First-principles data

| Formula | Symmetry | Functional | Result |
|---|---|---|---|
| Sr2PtO4 | I41/acd, No. 142 | DFT (r2SCAN) | electrons per atom (filled shells, Pt 5d) 7.6; band centre from the valence band top (filled shells, Pt 5d) -3.96 eV; electrons per atom (filled shells, O 2p) 5.1; band centre from the valence band top (filled shells, O 2p) -3.00 eV |
| Y4Ga3Sn | Pmm2, No. 25 | DFT (r2SCAN) | plasma frequency 2.86 eV; rms Fermi velocity 3.77 ×10⁵ m/s; resistivity times mean free path 24.5 ×10⁻¹⁶ Ω m²; lowest plasma frequency 1.96 eV; highest plasma frequency 3.71 eV; resistivity times mean free path along best axis 14.7 ×10⁻¹⁶ Ω m² |
| Gd2MgGe2 | P4/mbm, No. 127 | DFT (r2SCAN) | absorption of a small sphere in water (400 to 700 nm) 11 μm²/μm³; absorption of a small sphere in water (700 to 1350 nm) 4.4 μm²/μm³ |
| MgAuAl3 | I4mm, No. 107 | DFT (r2SCAN) | elastic constant (C11) 115 GPa; elastic constant (C12) 72.6 GPa; elastic constant (C13) 38.7 GPa; elastic constant (C33) 194 GPa; elastic constant (C44) 37.1 GPa; elastic constant (C66) 31.5 GPa |